Task: estimate the r2SCAN+D3(BJ) result for RbLiSnCl6 (P312) (at 2 GPa).
Answer: calculated smallest direct gap 3.643 eV

Task: estimate the HSE06+D3(BJ) result for Bi₃InSe₆ (R3m, rhombohedral).
Answer: calculated smallest direct gap 0.768 eV